First-principles data

the reaction NH3* → NH2* + H* on Ru(0001) precovered with 1.3 dmpd per nm² (1.59 nm² cell, dmpd: 2,4-dimethylpentadienyl) was studied in harmonic transition-state theory on rev-vdW-DF2 (remark: this method missed its lab check on clean surfaces' barriers), where its base-10 logarithm of the forward reaction rate constant in s⁻¹ at 200 °C equals 3.5, its base-10 logarithm of the forward reaction rate constant in s⁻¹ at 300 °C equals 5.1, its base-10 logarithm of the forward reaction rate constant in s⁻¹ at 400 °C equals 6.3 and its log₁₀(k_−1/s⁻¹), reverse step, per site with θ = 1 for each reacting adsorbate, T = 300 °C equals 2.0.